Calculations on Zr4S5Se3 (space group Cm) with DFT (LDA) (remark: doubtful: it includes the strain energy of another functional's geometry) yield a ΔEf of -1.52 eV per atom.
Calculations on Cr7Ge (space group Pm-3) with PET-OMat-S (machine-learned potential) yield an atomic volume of 11.8 Å^3/atom.
With HSE06+D3, we obtain for hexagonal In₂TeSe (space group P6̄m2, hexagonal) a unit cell dimension a of 4.178 Å, a unit-cell edge length c of 17.53 Å, a theoretical density of 5.466 g/cm^3 and an average nearest-neighbor distance of 2.736 Å.
Calculations on rhombohedral hafnium niobium sulfide (HfNb₃S₆) (space group R3̄, rhombohedral) with DFT (LDA) yield an atomic volume of 20.0 Å^3/atom.